compound & space group & functional & result \\
\hline
Ga5P2AsSb2 & Imm2 & PET-OMAD-S (machine-learned potential) & lowest zone-centre optic mode frequency (negative when imaginary) 48.90 cm⁻¹ \\
Rb₂AgNbO₄ & I4̄2m, No. 121 & r²SCAN & lowest zone-centre optic mode frequency (negative when imaginary) 17.96 cm⁻¹ \\
Y₂ScInN & P4/mmm, No. 123 & PET-OMat-S (machine-learned potential) & lowest zone-centre optic mode frequency (negative when imaginary) 109.6 cm⁻¹ \\
Ti₂Rh₄Ni₂B & I4/mmm, No. 139 & MACE-MPA-0 (machine-learned potential) & lowest zone-centre optic mode frequency (negative when imaginary) 87.45 cm⁻¹ \\
Ti₃Pd₁₃ & P6̄m2, No. 187 & EAM (force field) & lowest zone-centre optic mode frequency (negative when imaginary) 54.35 cm⁻¹ \\
Ca₂Ir₄InGe₃ & P4̄m2, No. 115 & MACE-MPA-0 (machine-learned potential) & lowest zone-centre optic mode frequency (negative when imaginary) 41.65 cm⁻¹ \\
IrGe & P213 & MACE-MPA-0 (machine-learned potential) & lowest zone-centre optic mode frequency (negative when imaginary) 64.36 cm⁻¹ \\
W₇Ni & Im3̄m, No. 229 & GGA-PBEsol & lowest zone-centre optic mode frequency (negative when imaginary) -63.64 cm⁻¹ \\
HfSi₅N₈ & I4̄, No. 82 & GGA-PBEsol & lowest zone-centre optic mode frequency (negative when imaginary) 48.46 cm⁻¹; mean clamped-ion dielectric constant 5.313; long-wavelength index of refraction (isotropic average) 2.305; optical birefringence (extraordinary minus ordinary) 0.023 \\
carbon bisulfide & P4₂/mnm, No. 136 & HSE06+D3 & lowest zone-centre optic mode frequency (negative when imaginary) 37.10 cm⁻¹ \\
monobromosilane & Cmc2₁, No. 36 & r2SCAN+D3(BJ) & lowest zone-centre optic mode frequency (negative when imaginary) 41.08 cm⁻¹ \\
SrVS₃ & Cmc2₁, No. 36 & SevenNet-0 (machine-learned potential) & lowest zone-centre optic mode frequency (negative when imaginary) -55.59 cm⁻¹ \\